methylated amorphous SiO2 with 2.8 Si-CH3/nm² and 1.4 OH/nm² (model of SiOCH), reaction O-[C4H12NSi]* + MoCl5 → O-MoCl4* + [C4H12NSi]Cl at a full inhibitor layer of bis(dimethylamino)dimethylsilane (bound by SiMe2(NMe2)2 + H* → SiC4H12N* + C2H7N; 0.7 per nm²), 1.45 nm² periodic slab model
functional: rev-vdW-DF2//r2SCAN+rVV10
remark: not checked against measurements; one patch of a glass that a learned potential made; the adsorbed precursor is ionized, so this holds only at about one per cell; the slab may have a lower form
barrier height measured from the adsorbed state: 2.76 eV